Simulation summary

| Compound | Space group | Case | Theory | Remark | Result |
|---|---|---|---|---|---|
| GaSc3B2N6 | Cm | - | PBE | - | hole mass (harmonic mean over directions) 1.048 m_e |
| NaLiAg8Cl10 (sodium lithium silver chloride) | #2 | - | GFN1-xTB (tight binding) | doubtful: it relaxed to a cell whose proportions differ from the given one's by over 8% | hole mass (harmonic mean over directions) 3.054 m_e; shear modulus (Hill average) 9.58 GPa; Young's modulus (Hill average) 26.94 GPa; highest zone-centre vibration of the computed cell 316.9 cm⁻¹; energy of mixing from NaAg4Cl5 and LiAg4Cl5 in the C2/m structure -7.805 meV/atom; Poisson's ratio (Hill average) 0.406 |
| Bi3 Sb1 Te6 | #8 | 2D sheet, layer number N = 1 | r²SCAN+D3(BJ) | doubtful | hole mass (harmonic mean over directions) 0.535 m_e |
| ZrSnGeSi3N8 | Pm | - | PBE | - | hole mass (harmonic mean over directions) 1.890 m_e; energy of mixing from Sn2GeSi3N8 and Zr2GeSi3N8 in the Pm structure 7.153 meV/atom |
| CdAlGaTe4 | I-4 | - | PBEsol | - | hole mass (harmonic mean over directions) 0.247 m_e; shear modulus (Hill average) 17.34 GPa; Young's modulus (Hill average) 43.69 GPa; elastic constant C11 43.66 GPa; elastic constant C12 18.58 GPa; elastic constant C13 25.56 GPa |
| Mg3CdZn2S6 | C2 | - | PBEsol | - | hole mass (harmonic mean over directions) 0.582 m_e; shear modulus (Hill average) 21.76 GPa; Young's modulus (Hill average) 58.72 GPa; highest zone-centre vibration of the computed cell 381.2 cm⁻¹; energy of mixing from Cd2ZnS3 and Mg2ZnS3 in the I-4m2 structure -0.651 meV/atom; Poisson's ratio (Hill average) 0.349 |
| Mo3 S5 Se1 Te2 W1 | #6 | - | optB88-vdW | doubtful: the gap is so narrow that the bands may be inverted | hole mass (harmonic mean over directions) 2.767 m_e |
| YAl3P2N2 | Cm | - | PBE | - | hole mass (harmonic mean over directions) 0.531 m_e; energy of mixing from YAl3N4 and YAl3P4 in the Cm structure 44.08 meV/atom |